First-principles data

formula & space group & case & functional & result \\
\hline
NbPd & #51 & cell parameters taken from VPd & LDA & density of electronic states g(E) within roughly 0.2 eV on either side of the Fermi level 0.741 states/eV per atom; average electron speed at the Fermi level 4.601 10⁵ m/s \\
NaInO2 & R-3m & - & PET-OMAD-S (machine-learned potential) & single-crystal elastic constant C44 42.20 GPa; ν (Hill average) 0.247; aggregate compressional wave velocity V$_{P}$ 5.475 km/s; shear sound speed (polycrystalline) 3.174 km/s; Debye temperature from elastic wave velocities 452.2 K \\